Computed values

MnCo₂Ni [P4/mmm] | DFT-PBEsol | cell volume per atom 10.3 Å³ per atom
Zr₃CoGe₂ [Pnma] | DFT-r2SCAN | cell volume per atom 18.3 Å³ per atom
Ag2CdSnS2Se2 [P1] | optPBE-vdW | cell volume per atom 27.3 Å³ per atom
HfMoZr₄N₆ [Pm] | rMS-RPBEl | cell volume per atom 11.7 Å³ per atom